Computed values

the Zr-Nb-Fe compound ZrNbFe4 [F-43m] was studied in r²SCAN, where its formation energy equals -0.09 eV per atom.

Cs2In6Ge3Te14 [P-3m1] was studied in r²SCAN, where its compression modulus equals 16 GPa.